First-principles data

According to r2SCAN, IrLa$_{2}$S$_{5}$ [#55] has an average Bader charge of La of 1.90 e, an average Bader charge of Ir of 0.65 e and an average Bader charge of S of -0.89 e. At the r2SCAN+rVV10 level, Bi$_{2}$ZnSrK$_{2}$ [#26] shows an average Bader charge of K of 0.71 e, an average Bader charge of Sr of 1.38 e, an average Bader charge of Zn of 0.09 e and an average Bader charge of Bi of -1.44 e.